DFT results

[r2SCAN molecular dynamics] clean Pt(111), one impact of a neutral 6.8 eV Xe atom, incident angle 45° (0° = normal), undeflected path 1.08 Å from one Pt and 1.87 Å from a second, both in the topmost layer, sample at 0 K (remark: one trajectory, not a mean): kinetic energy of the atoms that stay (at the run's end, after 393 fs) = 1.36 eV, gain in potential energy (at the run's end, after 393 fs) = 0.91 eV, energy carried off by the damping that stands for the surrounding solid (at the run's end, after 393 fs) = 0.67 eV